compound; symmetry; case; theory; remark; result; measured
ScGaNb2O8; P-1; 2/2 SL; DFT-HSE06; -; mean atomic volume 11 Å³ per atom; -
MnCu5; Amm2; -; DFT-r2SCAN; not the ground state; "a-axis lattice constant 4.186 Å; lattice parameter b 2.622 Å; unit-cell edge length c 13.19 Å; density 8.549 g cm⁻³; nearest-neighbor distance averaged over all atoms 2.524 Å; average bond length from Cu to its 12 closest atoms 2.571 Å"; -
Cd2ZnHgS4; Pm; 1/1 SL; DFT-r2SCAN; -; "average bond length from Hg to its 4 closest atoms 2.564 Å; average bond length from Zn to its 4 closest atoms 2.382 Å"; -
Y2Ir2AlGa2; Cm; -; MACE-MPA-0 (machine-learned potential); -; mean atomic volume 19 Å³ per atom; -
ZnCdS2; P4/mmm; 1/1 SL; DFT-PBEsol; -; mean atomic volume 18 Å³ per atom; -
FeAuGa2; Pmma; -; PET-OMat-S (machine-learned potential); -; bulk modulus 110 GPa; -
Hf2TaNbCr8; P-4m2; 1 + 1 superlattice; TM; -; DOS within ~0.4 eV of EF 0.720 states/eV per atom; -
SrYLuH8; Pmmm; 1/1 SL; SOGGA; -; mean atomic volume 14 Å³ per atom; -
BaAuAs; P63/mmc; -; MACE-MPA-0 (machine-learned potential); -; mean atomic volume 28 Å³ per atom; -
HfMn2AsP; P4/mmm; 1 + 1 superlattice; vdW-DF-cx; -; DOS within ~0.4 eV of EF 0.797 states/eV per atom; -
Ti2AgAu; Pmm2; 1/1 SL; HISS; -; "DOS within ~0.4 eV of EF 0.509 states/eV per atom; spin polarisation in the vicinity of the Fermi level -3.73 %; maximum spin magnetic moment on a single atom 1.373 μ_B"; -
magnesium zirconate (MgZrO3); R3c; -; optB88-vdW; doubtful; electron effective mass 1.70 m₀; -
epsilon-titanium monoxide; -; -; rSCAN; -; DOS within ~0.4 eV of EF 0.201 states/eV per atom; -
PdPt2NiSiGe; P3m1; 4/4 SL; DFT-r2SCAN; -; enthalpy of formation -0.5 eV atom⁻¹; -
NiAs-type aluminum phosphide; P63/mmc; -; OFR2; -; calculated energy band gap 0.0 eV; AlP (zincblende, F-43m): band gap = 2.41 eV (298 K, indirect)
NbMoCN; P-6m2; 4/4 SL; PET-OMat-S (machine-learned potential); -; bulk modulus 318 GPa; -
AgAuZnGeTe4; P2; 2/2 SL; WC; doubtful: it includes the strain energy of another functional's geometry; enthalpy of formation 0.0 eV atom⁻¹; -
magnesium gallium selenide (MgGa2Se4); P-42m; -; DFT-PBEsol; -; electron effective mass 0.15 m₀; -
Ca2Pb2AsP; P4mm; -; DFT-r2SCAN; -; "DOS within ~0.4 eV of EF 0.225 states/eV per atom; GH 23.26 GPa; modulus of elasticity (Hill average) 59.21 GPa; elastic tensor component C11 75.73 GPa; elastic tensor component C12 46.36 GPa; elastic tensor component C13 20.14 GPa"; -
Ti6SnGeN2; Amm2; 1/1 SL; SevenNet-0 (machine-learned potential); -; mean atomic volume 14 Å³ per atom; -
TiMoCN; P-3m1; -; PET-OMat-S (machine-learned potential); -; bulk modulus 275 GPa; -
La2AlFeO6; Fm-3m; 1 + 1 superlattice; DFT-r2SCAN; doubtful: the result may owe much to the strain of another method's geometry; net spin moment 0.5 μ_B/atom; -
ScCu2Al3; P6/mmm; -; DFT-r2SCAN; -; calculated energy band gap 0.0 eV; -
TaCoNiSi3; R3m; -; DFT-r2SCAN; -; mean atomic volume 14 Å³ per atom; -